Calculated properties

* thermal atomic layer deposition of PtSi from sequential PtF₆ and SiH₃N(CH₃)₂ pulses on the silicon-terminated PtSi(011) surface (lattice parameters b < a < c), doses: 10 Pa for 2 s then 100 Pa for 10 s, with 5 s purges: a mean-field microkinetic model on RPBE//rev-vdW-DF2 (worse than guessing on published processes) (remark: this model missed its lab check; some by-products' volatility is assumed; saturation is unsure, as dense layers rebuild the surface; no growth of PtSi; that may be false, as this functional puts deposition too far uphill) net Pt growth per cycle (200 °C) 0.00 atoms/nm², net Si growth per cycle (200 °C) 0.00 atoms/nm²